First-principles data

LDA gives the (010) facet of Sr₂N₂Cl in #15 (film 8.1 angstroms in thickness) a conduction band minimum below the vacuum level of 1.3 eV.
GGA-PBEsol predicts that Ti_V (site 1 of 2) in Mo₃V₄ in #166 (1 in every 16 substituted) has a DOS near EF (about ±0.4 eV) of 0.986 states/eV per atom.
BEEF-vdW predicts that Sn_In in InBiAg₂S₄ in #31 (1 in every 4 substituted) (remark: doubtful: the moment doesn't fit the electron count, so bands are partly filled on this k-mesh) has a net μ_spin per cell of 0.750 μ_B and a largest single-site spin moment (m_max) of 0.112 μ_B.
HSE predicts that Ru_Pb in lead dioxide (PbO₂) in #62 (1 in every 8 substituted) has a DOS near EF (about ±0.4 eV) of 0.152 states/eV per atom.
r²SCAN predicts that Hg₄Pd₃Zr in #139 (remark: doubtful: the cell and its end members may not have kept one structure) has a ZrHg–PdHg mixing energy (P4/mmm endmembers as reference) of 129.0 meV atom⁻¹.
HSE gives Ge_P in dittmarite-type KH₂CoPO₅ (1 in every 4 substituted) a net μ_spin per cell of 13 μ_B.
GGA-PBEsol predicts that NiZrSi in #129 (remark: without LO-TO splitting) has a highest optical phonon frequency at Γ of 383 cm-1.
HISS gives HfNi2As2 in P-3m1 a DOS near EF (about ±0.4 eV) of 0.341 states/eV per atom.
HISS gives the (110) facet of Al₅Cu₄Rh in #83 (film 18.6 angstroms in thickness) a vacuum work function of 4.2 eV.
GGA-PBEsol gives As substituting for Se (site 2 of 7) in GeGa4Se7 in Pc (1 in 28) (remark: doubtful: the moment doesn't fit the electron count, so bands are partly filled on this k-mesh) a net μ_spin per cell of 0.744 μ_B and a largest single-site spin moment (m_max) of 0.160 μ_B.
MS1 gives a neutral H interstitial in AlNbO4 in C2/c (24-atom cell) a net μ_spin per cell of 1 μ_B and a largest single-site spin moment (m_max) of 0.731 μ_B.
GGA-PBEsol gives the (101) facet of Ga₂Ca₄N in #141 (film 9.3 angstroms in thickness) a mean nearest-neighbour distance of 2.434 angstrom, a film thickness t from the outermost nuclear positions of 9.067 angstrom and a closest atom–atom distance of 2.278 angstrom.
GGA-PBEsol gives Sn_Bi (site 1 of 2) in Bi₂Na₂KRb₃ in #156 (1 in every 8 substituted) (remark: doubtful: the moment doesn't fit the electron count, so bands are partly filled on this k-mesh) a net μ_spin per cell of 1.25 μ_B and a largest single-site spin moment (m_max) of 0.452 μ_B.
GGA-PBEsol predicts that the (100) facet of PdBaO₃ in #12 (film 4.9 angstroms in thickness) has an ionization potential of 3.5 eV.
GGA-PBEsol gives Baᵢ (q = 0) in FeBaO₆I in #149 (27 atoms/cell) (remark: not the ground state) a net μ_spin per cell of 13 μ_B and a largest single-site spin moment (m_max) of 3.715 μ_B.
HSE predicts that As_P in AuKRbP in #40 (1 in every 8 substituted) (remark: doubtful: it includes the strain energy of another functional's geometry) has an energy of substitution of -0.2 eV.